Calculated properties

- CrRe2O2F7 in C2/c: r2SCAN+U modulus of elasticity in shear 38 GPa, E-modulus 82 GPa
- Ba3In2F12 in P4/mbm: HSE06 hybrid DFT theoretical bandgap energy 7.0 eV